| Compound | Symmetry | System | Theory | Remark | Result |
|---|---|---|---|---|---|
| rock salt aluminium nitride | - | Cr_Al defect, 1 in 27 | DFT (PBEsol) | - | total magnetic moment per cell 3 μ_B; largest local magnetic moment (spin contribution) 2.435 μ_B |
| orthorhombic iron disilicide | - | Cl_Si defect (site 1 of 2), 1 in 16 | DFT-LDA | doubtful: the moment doesn't fit the electron count, so bands are partly filled on this k-mesh | total magnetic moment per cell 0.885 μ_B; largest local magnetic moment (spin contribution) 0.333 μ_B |
| CuZn2P2O8 | No. 2 | Hg_Zn defect, 1 in 4 | LDA+U | - | total magnetic moment per cell 2 μ_B; largest local magnetic moment (spin contribution) 0.677 μ_B |
| ordered InP0.75Sb0.25 | No. 160 | Vac_Sb× defect, 32-atom cell | r²SCAN+D3(BJ) | doubtful: the moment doesn't fit the electron count, so bands are partly filled on this k-mesh | total magnetic moment per cell 0.556 μ_B; largest local magnetic moment (spin contribution) 0.052 μ_B |
| In4GaAlN6 | No. 143 | N_i× defect, 36-atom cell | r²SCAN+D3(BJ) | - | total magnetic moment per cell 1.074 μ_B; largest local magnetic moment (spin contribution) 0.299 μ_B |
| wurtzite gallium monophosphide | No. 186 | Se_Ga defect, 1 in 24 | DFT (PBEsol) | - | total magnetic moment per cell 1 μ_B; largest local magnetic moment (spin contribution) 0.171 μ_B |
| AlBN2 | P-4m2 | neutral Al vacancy, 32-atom cell | WC | doubtful | total magnetic moment per cell 0.499 μ_B; largest local magnetic moment (spin contribution) 0.152 μ_B |
| inverse spinel CuGa2O4 | Imma | Si substituting for Ga (4-fold site), 1 in 8 | PBEsol+SOC | - | total magnetic moment per cell 2.996 μ_B; largest local magnetic moment (spin contribution) 0.527 μ_B; largest orbital moment magnitude on any atom 0.102 μ_B |
| RbScHgBr6 | No. 149 | Vac_Br× defect, 27-atom cell | DFT (PBEsol) | doubtful: the moment doesn't fit the electron count, so bands are partly filled on this k-mesh | total magnetic moment per cell 0.750 μ_B; largest local magnetic moment (spin contribution) 0.245 μ_B |
| Pd5AgSe | No. 123 | Mn_Pd defect (12-fold site), 1 in 20 | HISS | - | total magnetic moment per cell 5.199 μ_B; largest local magnetic moment (spin contribution) 4.656 μ_B |
| Al3B3As4Sb2 | P3m1 | Te substituting for As (site 2 of 4), 1 in 12 | r2SCAN meta-GGA | doubtful | total magnetic moment per cell 0.134 μ_B; largest local magnetic moment (spin contribution) 0.025 μ_B |
| rhombohedral BiFeO3 | R3c | P substituting for Fe, 1 in 6 | r2SCAN meta-GGA | - | total magnetic moment per cell 3 μ_B; largest local magnetic moment (spin contribution) 3.894 μ_B |
| Y2Sc3InN6 | No. 25 | Vac_Sc× defect (site 3 of 3), 24-atom cell | DFT-LDA | doubtful: the moment doesn't fit the electron count, so bands are partly filled on this k-mesh | total magnetic moment per cell 0.683 μ_B; largest local magnetic moment (spin contribution) 0.265 μ_B |
| MgBi2O6 | P42/mnm | Co substituting for Bi, 1 in 8 | r²SCAN-L | - | total magnetic moment per cell 2.074 μ_B; largest local magnetic moment (spin contribution) 1.018 μ_B |
| trigonal silver fulminate (AgNCO) | - | Gd_Ag defect, 8.33% Gd | r2SCAN meta-GGA | - | total magnetic moment per cell 7 μ_B; largest local magnetic moment (spin contribution) 6.939 μ_B |
| In7P3As4 | No. 160 | Vac_In× defect (site 4 of 7), 42-atom cell | DFT (PBEsol) | doubtful: the moment doesn't fit the electron count, so bands are partly filled on this k-mesh | total magnetic moment per cell 0.700 μ_B; largest local magnetic moment (spin contribution) 0.107 μ_B |
| tellurium(VI) oxide | No. 167 | P_O defect, 1 in 24 | TASK | - | total magnetic moment per cell 0.996 μ_B; largest local magnetic moment (spin contribution) 0.131 μ_B |
| Na2CdTiO4 | No. 82 | P_O defect, 1 in 16 | PBEsol+U | - | total magnetic moment per cell 1 μ_B; largest local magnetic moment (spin contribution) 0.729 μ_B |
| pyrite-type magnesium dioxide | - | Ga_Mg defect, 1 in 16 | r²SCAN+rVV10 | - | total magnetic moment per cell 1 μ_B; largest local magnetic moment (spin contribution) 0.067 μ_B |
| ScZnGaO4 | No. 160 | Vac_Zn× defect, 28-atom cell | r2SCAN meta-GGA | - | total magnetic moment per cell 2 μ_B; largest local magnetic moment (spin contribution) 0.488 μ_B |
| Ba4Bi2S | No. 12 | Vac_S× defect, 28-atom cell | AM05 | - | total magnetic moment per cell 0.000 μ_B; largest local magnetic moment (spin contribution) 0.000 μ_B |
| Sr2SnSe4 | No. 40 | Bi_Se defect (4-fold site), 1 in 16 | DFT (PBEsol) | - | total magnetic moment per cell 1 μ_B; largest local magnetic moment (spin contribution) 0.262 μ_B |
| manganese(II) pyrovanadate | No. 2 | neutral antisite vanadium on the Mn sublattice, 66-atom cell | MS-PBEl | - | total magnetic moment per cell 58 μ_B; largest local magnetic moment (spin contribution) 4.445 μ_B |
| K2FeGeTe4 | I-42m | Cu substituting for Fe, 1 in 4 | DFT (PBEsol) | - | total magnetic moment per cell 13 μ_B; largest local magnetic moment (spin contribution) 3.305 μ_B |